First-principles data

| Crystal | Space group | Theory | Remark | Formation energy [eV per atom] |
|---|---|---|---|---|
| Rh3AuAl4 | P4/mmm | MS0 | doubtful: it includes the strain energy of another functional's geometry | -1.04 |
| triclinic HfSSnTe3 | P-1, No. 2 | rev-vdW-DF2 | doubtful: it includes the strain energy of another functional's geometry | -0.65 |
| tetragonal CdHg4SSe4 | I-4m2, No. 119 | vdW-DF-cx | doubtful: it includes the strain energy of another functional's geometry | -0.32 |
| monoclinic CdHg4Se4Te | Cm, No. 8 | r²SCAN | doubtful: it includes the strain energy of another functional's geometry | -0.32 |
| hexagonal AgBiMg | P6_3mc, No. 186 | GGA-PBEsol | - | -0.10 |
| Ru2NiAl3 | Cmmm | WC | doubtful: it includes the strain energy of another functional's geometry | -0.71 |
| tetragonal calcium nickel nitride | P4_2/mmc, No. 131 | GGA-PBEsol | - | -0.75 |
| Hf2S2SeTe | P3m1 | RPA@r²SCAN | - | -1.48 |
| cubic CuInPdTi | F-43m, No. 216 | BEEF-vdW | - | -0.32 |
| tetragonal AsCuIn2Te2 | I-4m2, No. 119 | GGA-PBEsol | - | -0.21 |
| monoclinic Al2Cu2Se3Te | C2, No. 5 | GGA-PBEsol | - | -0.51 |
| monoclinic Pb4SSe2Te | Cm, No. 8 | vdW-DF3-opt2 | - | -0.55 |
| orthorhombic Al2As5In3 | Imm2, No. 44 | PBEsol+D3(BJ) | doubtful: it includes the strain energy of another functional's geometry | -0.21 |
| Sn4Ge7Si | P3m1 | HSE | - | 0.12 |
| tetragonal Al6As5P | P-4m2, No. 115 | r²SCAN | - | -0.65 |
| hexagonal Al3NiPdPtZr3 | P-6, No. 174 | LDA | doubtful: it includes the strain energy of another functional's geometry | -0.84 |